DFT results

Task: estimate the optB86b-vdW on r2SCAN geometries result for magnesium diffusing by the vacancy mechanism in Nb₂N (#162) (on the Nb sublattice, in a pair with one Nb vacancy) (remark: not checked against measurements).
Answer: binding energy of the solute–vacancy pair (positive values mean binding) 0.08 eV

Task: estimate the optB86b-vdW on r2SCAN geometries result for beryllium diffusing by the vacancy mechanism in W₂C (#162) (on the W sublattice, in a pair with one W vacancy) (remark: not checked against measurements).
Answer: binding energy of the solute–vacancy pair (positive values mean binding) 0.10 eV

Q: What does RPBE on r2SCAN geometries give for lithium diffusing by the vacancy mechanism in HfB₂ (#191) (on the Hf sublattice, in a pair with one Hf vacancy) (remark: not checked against measurements; may not be converged with the cell's size)?
A: The binding energy of the solute–vacancy pair (positive values mean binding) is -0.50 eV.

Q: What does RPBE on r2SCAN geometries give for indium diffusing by the vacancy mechanism in TiSi (#62) (replacing silicon, paired with a silicon vacancy, with b < c < a) (remark: not checked against measurements)?
A: The binding energy of the solute–vacancy pair (positive values mean binding) is 0.30 eV.

Task: estimate the r2SCAN result for iron diffusing by the vacancy mechanism in IrAl (#221) (on the Al sublattice, in a pair with one Al vacancy) (remark: not checked against measurements; the ideal crystal is unstable in this method).
Answer: binding energy of the solute–vacancy pair (positive values mean binding) -0.05 eV

Q: What does r2SCAN give for osmium diffusing by the vacancy mechanism in NbN (#187) (on the N sublattice, in a pair with one N vacancy) (remark: not checked against measurements; may not be converged with the cell's size)?
A: The binding energy of the solute–vacancy pair (positive values mean binding) is 2.03 eV.

Q: What does RPBE on r2SCAN geometries give for bismuth diffusing by the vacancy mechanism in TaN (#187) (on the N sublattice, in a pair with one N vacancy) (remark: not checked against measurements; a structure wasn't relaxed in its final electronic state)?
A: The binding energy of the solute–vacancy pair (positive values mean binding) is 0.53 eV.

Q: What does r2SCAN give for iron diffusing by the vacancy mechanism in TaB₂ (#191) (on the Ta sublattice, in a pair with one Ta vacancy) (remark: not checked against measurements; the ideal crystal is unstable in this method)?
A: The binding energy of the solute–vacancy pair (positive values mean binding) is -0.02 eV.

Task: estimate the PBEsol on r2SCAN geometries result for gold diffusing by the vacancy mechanism in TiSi₂ (#63) (substituting for Si, with an Si vacancy partner, cell setting a < c < b) (remark: not checked against measurements).
Answer: binding energy of the solute–vacancy pair (positive values mean binding) -0.17 eV

Q: What does r2SCAN give for Bi migration by the vacancy mechanism in ScAl (Pm-3m) (on Al's site, paired with a vacancy of Al) (remark: not checked against measurements)?
A: The binding energy of the solute–vacancy pair (positive values mean binding) is 0.44 eV.

Q: What does optB86b-vdW on r2SCAN geometries give for hafnium diffusing by the vacancy mechanism in AuAl₂ (#225) (on the Al sublattice, in a pair with one Al vacancy) (remark: not checked against measurements)?
A: The binding energy of the solute–vacancy pair (positive values mean binding) is 0.09 eV.

Q: What does r2SCAN give for chromium diffusing by the vacancy mechanism in MoN (#62) (replacing molybdenum, paired with a molybdenum vacancy, with b < c < a) (remark: not checked against measurements; the perfect host can distort, which makes this less sure)?
A: The binding energy of the solute–vacancy pair (positive values mean binding) is 0.21 eV.

Q: What does optB86b-vdW on r2SCAN geometries give for zirconium diffusing by the vacancy mechanism in Ni₂Al₃ (#164) (on the Ni sublattice, in a pair with one Ni vacancy) (remark: not checked against measurements; a lower resting form in this method isn't counted; the host rearranges differently round the pair and the lone vacancy; in the lowest pair an atom of Al has filled the Ni vacancy and left its own site empty)?
A: The binding energy of the solute–vacancy pair (positive values mean binding) is 0.36 eV.

Q: What does optB86b-vdW on r2SCAN geometries give for lanthanum diffusing by the vacancy mechanism in Ta₂AlC (#194) (on the Al sublattice, in a pair with one Al vacancy) (remark: not checked against measurements; the host rearranges differently round the pair and the lone vacancy; in the lowest pair an atom of Ta has filled the Al vacancy and left its own site empty)?
A: The binding energy of the solute–vacancy pair (positive values mean binding) is 0.88 eV.

Task: estimate the PBEsol on r2SCAN geometries result for iridium diffusing by the vacancy mechanism in NbC (#225) (on the Nb sublattice, in a pair with one Nb vacancy) (remark: not checked against measurements; the ideal crystal is unstable in this method).
Answer: binding energy of the solute–vacancy pair (positive values mean binding) 0.26 eV

Task: estimate the RPBE on r2SCAN geometries result for iron diffusing by the vacancy mechanism in TaSi₂ (#180) (on the Ta sublattice, in a pair with one Ta vacancy) (remark: not checked against measurements).
Answer: binding energy of the solute–vacancy pair (positive values mean binding) 0.19 eV